Computed values

Within r2SCAN, MoGe5N8 (Pmma) (close pair) is found to have a shortest Mo–Mo distance of 2.875 Å.